wurtzite Al0.75Sc0.25N in which Ti replaces 8.33% of the cations and C replaces 8.33% of the anions, unstressed, one Al32Sc12Ti4C4N44 SQS, uniform polarity inversion across the flat-layer hexagonal state | HSE06 on r²SCAN+rVV10 geometries | calculated Eg (at the transition state): 2.12 eV
amorphous In-Ga-Zn-O (In:Ga:Zn = 3:1:1), O atom (bonded to 3 In; 3.35 Å from the defect) at interstitial H (charge -1; as H on metal; nearest metals In at 1.9 Å, In at 2.0 Å, Zn at 2.7 Å, Ga at 2.9 Å and In at 3.4 Å) | HSE06 on r²SCAN geometries (remark: such values missed their lab check; a learned potential made the glass; usually not the lowest form at this charge) | NQCC C_Q for ¹⁷O: 4.24 MHz
amorphous Ga-Zn oxide (Ga:Zn = 1:2), O atom (neighbours Zn at 1.95 Å (which has 3 O), Zn at 1.96 Å (4 O), Zn at 1.98 Å (5 O), Zn at 1.99 Å (4 O); 2.65 Å from the defect) at an O vacancy (charge 0; the missing O was bonded to 1 Ga and 3 Zn; nearest metals Zn at 1.4 Å, Ga at 1.7 Å, Zn at 1.9 Å, Zn at 2.4 Å and Zn at 3.4 Å) | LAK with a full core hole on r²SCAN geometries (remark: such values missed their lab check; a learned potential made the glass) | ΔE_onset (O K-edge XAS, relative to the same atom without the defect): -0.16 eV | O K-edge absorption centroid shift relative to the same atom without the defect: -0.01 eV
Zr(NMe2)4 adsorbed on bare TiN(111), ending in Ti, coverage 0.68 per nm², intact | vdW-DF2 (remark: at best metastable, as a reacted form is lower in r2SCAN+rVV10) | shortest bond length between an N atom of the adsorbate and an Ti atom of the surface: 2.32 Å
monoclinic zirconium(IV) oxide [P2_1/c], Cl–Ta complex (Cl_O–Ta_Zr), charge 0, spin 1, on the O site with 3 Zr at a mean 2.09 Å, about C1 symmetry, nucleus: Zr with 7 O at 2.05 to 2.28 Å, 3.19 Å from the atom with the most spin | DD-PBE0 on HSE06 geometries (remark: not checked against measurements; the sign means little, as η is near 1) | ⁹¹Zr nuclear quadrupole coupling constant (NQCC): -10.2 MHz
gallium monoarsenide, Cr at an interstitial site (Cr_i), charge state +1, 5 unpaired electrons, free-carrier scattering neglected, defect concentration 1 × 10²⁰ cm⁻³ | HSE06 (partly with r²SCAN force constants) + T-matrix and Boltzmann transport (remark: the same calculation in r2SCAN missed its lab check on dopants that give free carriers; the defect's scattering is probably a little low; leaves out scattering by the defect's spin or reorientation) | average phonon-defect scattering rate at 0.5 THz due to force-constant changes only: 0.013 ns⁻¹ | average phonon-defect scattering rate at 1 THz due to force-constant changes only: 0.26 ns⁻¹ | average phonon-defect scattering rate at 1.5 THz due to force-constant changes only: 2.2 ns⁻¹ | average phonon-defect scattering rate at 2 THz due to force-constant changes only: 26 ns⁻¹ | average phonon-defect scattering rate at 3 THz due to force-constant changes only: 27 ns⁻¹ | average phonon-defect scattering rate at 4 THz due to force-constant changes only: 19 ns⁻¹
Cl elimination from Mo((CH3)3CN)2Cl2* to Mo((CH3)3CN)2Cl* + Cl* on the H-covered (11.4 per nm²) (110) face of molybdenum, lateral cell area: 1.75 nm² | harmonic transition-state theory on r²SCAN+rVV10//rev-vdW-DF2 (remark: the same calculation in rev-vdW-DF2 missed its lab check on clean surfaces' barriers; the barrier may be too high, as the path starts above the reactants' lowest state; may be too fast, as any rise to the separated fragments isn't counted) | lg(k_fwd/s⁻¹) at 200 °C: 5.6 | lg(k_fwd/s⁻¹) at 300 °C: 6.9 | lg(k_fwd/s⁻¹) at 400 °C: 7.7 | log10 γ (reaction probability per gas-phase collision with the surface, no blocking by the layer, 300 °C): 0.0
N on an O site at the (011) twin boundary of monoclinic HfO2, substituting on the most open O site, charge -1, one solute atom per 1.13 nm² | r2SCAN (remark: not checked against measurements; no finite-size charge correction; the two grains differ in potential) | solute segregation energy, referenced to a substitutional site in bulk HfO2 (negative values favour segregation): -0.13 eV
sapphire (aluminum(III) oxide), W substituting for Al (W_Al), μ_tot(q = +3) = 0 μB, μ_tot(q = +2) = 1 μB | HSE06 + one-dimensional multiphonon theory (remark: the carrier changes its orbital on the way; a lower state was found; the repulsion is overstated; such values missed their lab check badly, and real capture can be far faster) | direct multiphonon-emission cross section for valence-band hole capture at 300 K, q = +2: 1.1e-24 cm² | direct multiphonon-emission cross section for valence-band hole capture at 450 K, q = +2: 1e-23 cm² | direct multiphonon hole capture coefficient at 300 K for the defect in charge state +2: 8.8e-18 cm³/s
(101) surface of α-cristobalite SiO2 with 4.9 Q³ silanols per nm², reaction Sn-O-H* + SiCl4 → Sn-O-SiCl3* + HCl (next cycle's ligand exchange; following O-H* + SnCl4 → O-SnCl3* + HCl and then O-SnCl3* + H2O → O-SnCl2(OH)* + HCl and then O-SnCl2(OH)* + H2O → O-SnCl(OH)2* + HCl and then O-SnCl(OH)2* + H2O → O-Sn(OH)3* + HCl; the grafted Sn is bonded to one O and one OH of the surface), lateral cell size 1.63 nm² | rev-vdW-DF2//r²SCAN+rVV10 (remark: r2SCAN+rVV10 missed its lab check on barriers; a higher saddle may lie on the way; the starting surface has a lower form) | E(TS) − E(adsorbed reactants): 0.44 eV | energy of the activated complex with the isolated reactants taken as zero: -0.05 eV | reverse activation barrier Ea,r with respect to the adsorbed products: 0.75 eV | overall energy barrier including desorption (largest rise from any state to a subsequent one): 0.44 eV
amorphous In-Ga-Zn-O (In:Ga:Zn = 1:4:1), O atom (neighbours Ga at 1.95 Å (which has 5 O), Ga at 2.10 Å (5 O), In at 2.14 Å (5 O), In at 2.17 Å (6 O); 2.45 Å from the defect) at an O vacancy (charge 0; the missing O was bonded to 1 In, 2 Ga and 1 Zn; nearest metals Ga at 1.5 Å, Zn at 1.7 Å, Ga at 2.3 Å, In at 2.3 Å and Ga at 3.5 Å) | r²SCAN with half a core hole (remark: such values missed their lab check; a learned potential made the glass) | ΔE_onset (O K-edge XAS, relative to the same atom without the defect): -0.11 eV | O K-edge absorption centroid shift relative to the same atom without the defect: -0.24 eV
N-doped Si3Ge (P-4m2, 0.521% of Si sites substituted, 1.9×10²⁰ cm⁻³), ordered alloy, neutral dopant array, 4 Si nearest neighbours, unrelaxed cell (undoped r2SCAN lattice), site symmetry m, SOC off | r2SCAN (remark: not checked against measurements) | conduction valley energy at k = 0.33·Z (from Γ) relative to the CBM in the undoped host: 0.189 eV
Ge(001)-(2×1) with all other surface sites capped by H, reaction SnH2* → Sn* + H2(g) (elimination from an adsorbed fragment; the group's H leaves with one of its own H atoms) bridging neighbouring atoms of two dimers in one row (Ge and Ge), lateral cell area of 2.56 nm² | r²SCAN+rVV10 | zero-point energy difference between transition state and initial state: -0.09 eV | zero-point energy correction to the reaction energy to the separated products: -0.07 eV
amorphous In-Ga-Zn-O (In:Ga:Zn = 2:1:3), O atom (bonded to 1 In, 1 Ga and 2 Zn; 3.39 Å from the defect) at an O vacancy holding two H (charge +2; as one H on metal and a hydroxyl; the missing O was bonded to 1 Ga and 3 Zn; nearest metals Zn at 1.9 Å, Zn at 2.0 Å, Zn at 2.3 Å, Ga at 3.1 Å and Zn at 3.4 Å) | LAK on r²SCAN geometries (remark: such values missed their lab check; a learned potential made the glass) | NQCC C_Q for ¹⁷O: 1.71 MHz
titanium(IV) carbide [Fm-3m], Ga in solid solution, chemical potentials bounded by the elemental phases or spontaneous vacancy formation, competing compounds not considered | RPBE on r²SCAN geometries (remark: the same calculation in r2SCAN missed its lab check) | Ti-rich equilibrium activation enthalpy of diffusion via V_C, with its most stable site as the zero of energy: 2.35 eV | Q (V_C mechanism, equilibrium, C-rich, from the most stable site): 2.85 eV
amorphous In-Ga-Zn-O (In:Ga:Zn = 10:1:1), O atom (of a hydroxyl; neighbours In at 2.19 Å (which has 6 O), In at 2.39 Å (6 O), In at 2.42 Å (6 O); H at 0.972 Å; 0.97 Å from the defect) at interstitial H (charge -1; as a hydroxyl; nearest metals In at 2.5 Å, In at 2.6 Å, In at 2.7 Å, In at 2.7 Å and In at 3.0 Å) | LAK on r²SCAN geometries (remark: such values missed their lab check; a learned potential made the glass; it may ionize in a larger cell; metals trap two of the electrons, and in HSE06 such forms are almost never as stable as charge +1; includes a lasting rearrangement of the glass; the sign means little, as η is near 1) | NQCC C_Q for ¹⁷O: -6.35 MHz | EFG asymmetry parameter η: 0.83
an extra S atom in amorphous WSi2, mean over cells, without zero-point energy | PBEsol on rescaled r²SCAN geometries (remark: not checked against measurements; for H in metallic glasses such barriers are mostly above the measured ones; a learned potential made the glass) | per-atom permeation barrier with respect to gaseous triplet S2: 2.15 eV
TaN [P-6m2], cleavage through a sheet of F on N sites in the (10-10) plane, WC-type structure, 2.95 F per nm² or 1 per 4 primitive cells of the plane, neutral cell, cut between atomic planes 1.70 Å apart, with N outermost on one side and Ta on the other | r2SCAN (remark: r2SCAN probably overstates the clean faces' magnetism) | cleavage stress σ at an opening of 0.25 Å (unrelaxed): 35.7 GPa | cleavage stress σ at an opening of 0.45 Å (unrelaxed): 45.1 GPa | cleavage stress σ at an opening of 0.54 Å (unrelaxed): 45.8 GPa | cleavage stress σ at an opening of 0.65 Å (unrelaxed): 44.5 GPa | cleavage stress σ at an opening of 0.9 Å (unrelaxed): 30.7 GPa | cleavage stress σ at an opening of 1.4 Å (unrelaxed): 5.41 GPa
gallium mononitride, Sn–N complex (Sn_Ga–N_i), minimum-energy configuration at every charge state | DD-r²SCAN (remark: not checked against measurements) | lowest eigenvalue of the elastic dipole tensor in charge state 0 (positive for lattice expansion): 13.9 eV | median of the three elastic dipole tensor eigenvalues for the defect with charge 0 (positive when the crystal tends to expand): 23.5 eV | maximum eigenvalue of the elastic dipole tensor Pij for q = 0 (positive = expansive): 24.5 eV
nickel monoaluminide [Pm-3m], Os substituting for Al (Os_Al) | PBEsol on r²SCAN geometries (remark: not checked against measurements) | dissolution energy of Os with elemental bulk Os and Al as reference states: 2.59 eV
bixbyite diindium trioxide [Ia-3], vacancy–F complex (Vac_In–F_i), In sublattice position coordinated by 6 O atoms, mean separation 2.19 Å, total spin magnetization 2 μB (charge state 0), 1 μB (charge state -1) | r2SCAN (remark: the same atoms are lower as another defect; one charge is never the lowest (negative U); this method missed its lab check) | E(0/−) - E_VBM: 1.37 eV | E_CBM - E(0/−): 0.30 eV
tungsten hemicarbide [P-31m], N bound to the W vacancy, 5 W and 2 C around the nitrogen atom | r2SCAN | N LVM energy (lowest of 3 modes, fixed host): 61 meV | intermediate ħω of the three localized N modes in a rigid host lattice: 70 meV | highest vibrational mode energy ħω of N (host atoms fixed): 79 meV
BiSbTe3 [P2/m], Ge substituting for Bi (Ge_Bi), alloy with an ordered atomic arrangement | HSE06 (remark: this method missed its lab check) | q_max (stable charge states): 0.00 e | lowest stable charge state: -1 e
aluminium nitride, Zn–H complex (Zn_Al–H_i), charge -1, spin 1/2, about Cs symmetry, nucleus: H with 3 Al at 1.96 to 2.05 Å and 3 N at 2.07 to 2.14 Å, part of the defect and with the most spin | PBEsol on HSE06 geometries (remark: this charge is never the stable one) | A_iso(¹H): 980 MHz | axial component b of the ¹H hyperfine tensor (with A∥ = a + 2b): 0.92 MHz | spin density integrated over the atom's Voronoi cell: 0.485 electrons